DFT results

1. VBr2 (C2/m): rev-vdW-DF2 (remark: open d shells are described poorly without a U) minimum Br-V distance 2.617 Å